Simulation summary

According to DFT (r2SCAN), an O atom (bonded to 2 In, 1 Ga and 1 Zn; 3.25 Å from the defect) at interstitial H (charge -1; as a hydroxyl; nearest metals Zn at 2.5 Å, In at 2.7 Å, Ga at 2.9 Å, In at 3.0 Å and In at 3.0 Å) in a-InGaZnO₄ obtained at a quenching rate of 270 K ps⁻¹ (remark: not checked against measurements; a learned potential made the glass; it may ionize in a larger cell; metals trap two of the electrons, and in HSE06 such forms are almost never as stable as charge +1; without the cell's charged background, about 0.2 eV higher per unit of positive charge; with the core hole its sign may differ) has an initial-state O 1s core-level shift (CLS) from the mean O binding energy in the defect-free film of 0.20 eV and an initial-state ΔBE(O 1s) vs. the same atom without the defect of -0.05 eV.